We ran DFT-HSE06 on BaPd5Ga2 (Immm, no. 71) and found that its average DOS within approximately ±0.2 eV of the Fermi level is 0.234 states/eV per atom.
We ran DFT-r2SCAN on ScPd4Au5 (P-1, no. 2) and found that its average DOS within approximately ±0.2 eV of the Fermi level is 0.295 states/eV per atom.